## InSCl (P21/m)
vdW-DF3-opt2 results
calculated band gap Eg: 1.51 eV

## Hf3Cd2B4 (P-3m1)
r2SCAN+rVV10, from the optical spectrum results
intraband plasma frequency: 3.59 eV

## GaHf2SbTe2 (P-4m2)
r2SCAN+rVV10 results
energy above the lowest-energy combination of other phases: 12 meV/atom
total density of states (TDOS) at EF: 0.12 per eV per atom

## MgO2 (Pnnm)
r2SCAN+rVV10 results
ΔEf: -1.90 eV atom⁻¹
observed: MgO2 (Pa-3): formation enthalpy = -148.9 kcal/mol (298 K)

## HfGeSe (P4/nmm)
r2SCAN+rVV10 results
planar-surface αs: 53 %
LSPR quality factor −ε′/ε″ (λ = 633 nm): 0.00
633 nm reflectivity: 40 %
visible light transmittance of a film 200 nm thick: 0.0 %
polarization-dependent reflectance difference (633 nm): 4 points

## BiTaS2 (P63/mmc)
r2SCAN+rVV10 results
calculated band gap Eg: 0.00 eV

## FeCoGaSi (F-43m)
r²SCAN results
largest local moment: 1.18 μ_B
saturation magnetization: 0.00 T
absolute spin polarisation at the Fermi level: 0.0 %
magnetic energy difference ΔE = E_other − EFM (lowest-energy other order): -87 meV per magnetic atom

## Ba4BiNTe (I4mm)
r2SCAN+rVV10 results
ΔEf: -1.33 eV atom⁻¹

## lithium nitride hydride (P3m1)
r²SCAN results
ΔEf: -0.38 eV atom⁻¹

## CuInSi2As4 (I-4)
r2SCAN+rVV10 results
electron effective mass m*: 0.19 m_e

## TbCuTe2 (P3m1)
r²SCAN results
ΔEf: -1.06 eV atom⁻¹

## Sb4Te2Se (R-3m), temperature: 300, doping: 20
scattering in proportion to the density of states in LDA with spin-orbit coupling results
thermopower at 300 K for electron doping of 10²⁰ cm⁻³ in the DOS scattering model: 13 uV/K
thermoelectric power for 10²⁰ holes/cm³ at 300 K in the DOS scattering model: -10 uV/K